DFT results

According to rev-vdW-DF2, the CoSi(100) slab with one Pd atom substituted at the Co site 0.9 Å below its Co/Si-terminated surface (remark: this method missed its lab check on pure metals) has an energy of segregation from the corresponding site 4.3 Å deep to this site (negative if favorable) of -0.64 eV.